DFT results

r²SCAN+rVV10 run on (10-14)-oriented NiCl2 surface, reaction Ni(HCOO)2* → Ni vacancy + Ni(HCOO)2(g) at a top Ni atom (originally bonded to 5 Cl), A = 1.44 nm² per surface cell (remark: not checked against measurements; another spin state is close in energy) finished: ΔE_des of the etch product = 3.09 eV
ωB97M-V//r²SCAN+rVV10 run on α-AlF3(01-12) at its fivefold site, reaction Al(Me2amd)* + 2 F* → Al vacancy + AlF2(Me2amd)(g) (Me2amd = N,N'-dimethylacetamidinate) at a top Al atom (originally bonded to 5 F), 1.92 nm² cell (remark: not checked against measurements) finished: ΔE_des of the etch product = 6.11 eV
rev-vdW-DF2//r²SCAN+rVV10 run on fluorinated rutile SnO2(110), with 9.3 F per nm², reaction SnCl* + 3 F* → Sn vacancy + SnF3Cl(g) at a top Sn atom (originally bonded to 5 O and 1 F), 1.29 nm² cell (remark: not checked against measurements; sensitive to the slab's thickness) finished: ΔE_des of the etch product = 4.53 eV
rev-vdW-DF2//r²SCAN+rVV10 run on F-terminated m-HfO2(-111) (18.3 F nm⁻²), reaction Hf(C2H5)* + 3 F* → Hf vacancy + HfF3(C2H5)(g) at a top Hf atom (originally bonded to already come out onto the surface, 6.3 Å from its site, and has 6 F), surface: rebuilt, cell area: 1.31 nm² (remark: not checked against measurements; the surface has many rebuilt forms, and lower ones may exist; the surface is metastable, as it has a lower form) finished: ΔE_des of the etch product = 2.19 eV
RPBE//r²SCAN+rVV10 run on β-ZrF4(100), reaction Zr(CH3)* + 3 F* → Zr vacancy + ZrF3(CH3)(g) at a top Zr atom (originally bonded to 6 F), 1.54 nm² cell (remark: not checked against measurements) finished: ΔE_des of the etch product = 0.47 eV
RPBE//r²SCAN+rVV10 run on GaF3 (01-12) facet at its site of sixfold coordination, reaction Ga(CH3)* + 2 F* → Ga vacancy + GaF2(CH3)(g) at a top Ga atom (originally bonded to 6 F), A = 2.01 nm² per surface cell (remark: not checked against measurements; a state may be metastable) finished: ΔE_des of the etch product = 1.76 eV
HSE06-D3(BJ)//r²SCAN+rVV10 run on wurtzite-type ZnO(10-10), clean surface, reaction Zn(tfac)2* + 2 H* (on O) → Zn vacancy holding 2 H + Zn(tfac)2(g) (tfac = trifluoroacetylacetonate) at a top Zn atom (originally bonded to 3 O), A = 1.34 nm² per surface cell (remark: not checked against measurements; a state may be metastable; crowded by its periodic images) finished: ΔE_des of the etch product = 3.07 eV
r²SCAN+rVV10 run on (10-14)-oriented MgCl2 surface, reaction Mg(THF)2* + 2 Cl* → Mg vacancy + MgCl2(THF)2(g) at a top Mg atom (originally bonded to 5 Cl), A = 1.56 nm² per surface cell (remark: not checked against measurements; a state may be metastable) finished: ΔE_des of the etch product = 2.48 eV
ωB97M-V//r²SCAN+rVV10 run on LaF3(0001), reaction La(NH3)* + 3 F* → La vacancy + LaF3(NH3)(g) at a top La atom (originally bonded to 9 F), 1.33 nm² cell (remark: not checked against measurements) finished: ΔE_des of the etch product = 6.46 eV
r²SCAN+rVV10 run on non-crystalline Al2O3 with 7.2 F atoms per square nanometre, reaction Al(TMEDA)* + 3 F* → Al vacancy + AlF3(TMEDA)(g) (TMEDA = tetramethylethylenediamine) at a top Al atom (originally bonded to 2 O and 2 F), A = 1.11 nm² per surface cell (remark: not checked against measurements; one patch of a glass that a learned potential made; the surface is metastable, as it has a lower form) finished: ΔE_des of the etch product = 3.20 eV
ωB97M-V//r²SCAN+rVV10 run on (10-14)-oriented CoCl2 surface, reaction Co(NH3)2* + 2 Cl* → Co vacancy + CoCl2(NH3)2(g) at a top Co atom (originally bonded to 5 Cl), A = 1.49 nm² per surface cell (remark: not checked against measurements; another spin state is close in energy) finished: ΔE_des of the etch product = 2.70 eV
rev-vdW-DF2//r²SCAN+rVV10 run on (111)-oriented SrF2 surface, reaction SrH2* → Sr vacancy + SrH2(g) at a top Sr atom (originally bonded to 7 F), A = 1.29 nm² per surface cell (remark: not checked against measurements) finished: ΔE_des of the etch product = 5.91 eV